Calculations on Cu2MnSnSeS3 (space group Cm) with r²SCAN yield an electron density of states mass of 0.19 m_e, an effective density of conduction states at 300 K of 2.1e+18 per cm³, a distance to the next conduction band of its spin of 1.14 eV, a hole mass of 1.3 m_e, a hole density of states mass of 2.0 m_e and an effective density of valence states at 300 K of 6.9e+19 per cm³.
Calculations on KBaSeBr (space group P4/mmm) with r²SCAN+rVV10 yield an electron density of states mass of 0.64 m_e, an effective density of conduction states at 300 K of 1.3e+19 per cm³, a distance to the next conduction band of 0.46 eV, a hole mass of 0.76 m_e, a hole density of states mass of 2.5 m_e and an effective density of valence states at 300 K of 1e+20 per cm³.
Calculations on B<sub>2</sub>F<sub>8</sub>InK (space group P-3) with r²SCAN yield an electron density of states mass of 0.90 m_e, an effective density of conduction states at 300 K of 2.1e+19 per cm³, a distance to the next conduction band of 1.01 eV, a hole mass of 6.2 m_e, a hole density of states mass of 12 m_e and an effective density of valence states at 300 K of 1.1e+21 per cm³.
With r²SCAN+rVV10, we obtain for AgAs<sub>2</sub>In<sub>3</sub>S<sub>2</sub> (space group P-4m2) an electron density of states mass of 0.041 m_e, an effective density of conduction states at 300 K of 2.1e+17 per cm³, a distance to the next conduction band of 1.72 eV, a hole mass of 0.62 m_e, a hole density of states mass of 1.3 m_e and an effective density of valence states at 300 K of 3.7e+19 per cm³.
Calculations on Br<sub>4</sub>HgRbTl (space group P2<sub>1</sub>/m) with r²SCAN+rVV10 yield an electron density of states mass of 1.9 m_e, an effective density of conduction states at 300 K of 6.6e+19 per cm³, a distance to the next conduction band of 0.14 eV, a hole mass of 3.4 m_e, a hole density of states mass of 7.0 m_e and an effective density of valence states at 300 K of 4.6e+20 per cm³.
Calculations on CdZnS2 (space group P3m1) with r²SCAN yield an electron density of states mass of 0.18 m_e, an effective density of conduction states at 300 K of 1.9e+18 per cm³, a distance to the next conduction band of 1.48 eV, a hole mass of 1.2 m_e, a hole density of states mass of 1.9 m_e and an effective density of valence states at 300 K of 6.5e+19 per cm³.